DFT results

compound & space group & system & method & remark & result \\
\hline
Al₄Co₃Mn(110) slab & P4/mmm & 4.0-Å-thick slab & HSE06 & doubtful & near-E_F spin polarization 5.86 % \\
CuSr₂Ba & R3m & Na-on-Sr substitution (site 1 of 2), on 1 of 14 sublattice sites & WC & doubtful: it includes the strain energy of another functional's geometry & substitutional energy 0.4 eV \\
L10 RhV & - & - & HSE06 & - & DOS within ~0.4 eV of E_F 0.802 states/eV per atom \\
GaZn₂Hf₂ & P4/mbm & - & PBEsol & - & ΔH_f -0.3 eV/atom \\
TiNb₂C₃ & C2/m & - & PBEsol & without LO-TO splitting & maximum zone-center phonon frequency (no LO-TO splitting) 704 cm⁻¹ \\
AlGaBaTe₄ & P4/nbm & - & BEEF-vdW & - & ΔH_f -0.9 eV/atom \\
SrZn3 & R-3m & (11-20) surface, 6.5 Å film & PBEsol & - & calculated band gap 0.0 eV \\
Y₃O₄Cl & Cmcm & N-on-O substitution (site 1 of 3), on 1 of 16 sublattice sites & DD-RSH-CAM & - & calculated maximum bandgap in the neighbourhood of the Fermi energy 4.473 eV; calculated E_gap (HOMO-LUMO) 4.473 eV; total magnetization of the cell 1 μB; largest on-site spin moment 0.754 μB \\
ordered Rb₀.₄Na₀.₆Br(010) slab & C2/m & 6.7-Å-thick slab & HSE12s & - & ionization potential 6.3 eV \\
Al₁₀Cu₂MoW₃ & P4/mmm & - & PBEsol & - & DOS within ~0.4 eV of E_F 0.181 states/eV per atom \\
Ca4PBr5 & C2/m & - & HSE06 & - & unit-cell edge length a 18.32 Å; b lattice parameter 4.226 Å; unit cell dimension c 8.340 Å \\
Zn₂SnCdTe₄(100) slab & I-4 & 13.0-Å-thick slab & r2SCAN+rVV10 & doubtful: the cells may differ in a second way, such as a distortion that only some of them made, so their differences needn't come from the stated change & γ_surf 0.5 J/m² \\